DFT results

At the r²SCAN level, triclinic Cu<sub>5</sub>Ti<sub>6</sub>Ta<sub>6</sub>O<sub>29</sub>(OH) in P1 shows a formation energy of -2.66 eV/atom. According to r²SCAN, Be3N2 in Pnma has a formation energy of -0.87 eV/atom. Experiment gives Be3N2 (Ia-3) a formation enthalpy of -569 kJ/mol (298 K). At the r2SCAN+rVV10 level, trigonal Ni<sub>3</sub>SnTe<sub>4</sub> in P-3m1 shows a formation energy of -0.14 eV/atom. At the r²SCAN level, trigonal ordered Cs<sub>0.5</sub>RbNa<sub>0.5</sub>RuO<sub>4</sub> in P-3m1 shows a formation energy of -1.49 eV/atom. According to r2SCAN+U, chromium vanadate-III has a formation energy of -2.37 eV/atom. According to r²SCAN, tetragonal Ti<sub>6</sub>IrCu in P-4m2 has a formation energy of -0.33 eV/atom. According to r²SCAN, Sr2YBiSe5 in Cm has a formation energy of -1.77 eV/atom. At the r²SCAN level, orthorhombic BeCN<sub>2</sub> in Pnma shows a formation energy of -0.59 eV/atom. According to r²SCAN, monoclinic Ti<sub>2</sub>SiN<sub>4</sub> in C2/m has a formation energy of -1.45 eV/atom. At the r²SCAN level, Be12Sb4O21 in Cmc21 shows a formation energy of -2.44 eV/atom. According to r²SCAN, Mn2IrH6 in R-3m has a formation energy of -0.11 eV/atom. At the r2SCAN+rVV10 level, cubic Ti<sub>9</sub>Rh<sub>7</sub>Bi<sub>8</sub> in F-43m shows a formation energy of -0.47 eV/atom. At the r2SCAN+rVV10 level, Sn2VO4F in P21 shows a formation energy of -2.17 eV/atom. According to r²SCAN, TaFe4P2 in P42/mnm has a formation energy of -0.36 eV/atom. At the r2SCAN+rVV10 level, Mn2GeSe5 in P-1 shows a formation energy of -0.57 eV/atom. At the r²SCAN level, monoclinic BaGa<sub>5</sub>Si<sub>3</sub> in Cm shows a formation energy of -0.21 eV/atom. At the r²SCAN level, W2CrCu3 in P4mm shows a formation energy of 0.07 eV/atom. At the r2SCAN+rVV10 level, orthorhombic PtSc<sub>2</sub>S<sub>4</sub> in Immm shows a formation energy of -1.51 eV/atom. According to r²SCAN, cubic Cd<sub>3</sub>RhO<sub>6</sub> in Ia-3 has a formation energy of -0.92 eV/atom. According to r²SCAN, monoclinic Mo<sub>2</sub>CoNiPt<sub>3</sub> in Cm has a formation energy of -0.15 eV/atom. At the r2SCAN+U level, monoclinic FeMoF<sub>6</sub> in P2/m shows a formation energy of -2.69 eV/atom. According to r²SCAN, triclinic CaC<sub>2</sub>As<sub>2</sub> in P-1 has a formation energy of -0.44 eV/atom. According to r²SCAN, monoclinic MnAl<sub>2</sub>VSe<sub>5</sub> in Pm has a formation energy of -0.99 eV/atom. At the r2SCAN+U level, monoclinic La<sub>6</sub>Cr<sub>6</sub>O<sub>17</sub> in C2 shows a formation energy of -3.12 eV/atom.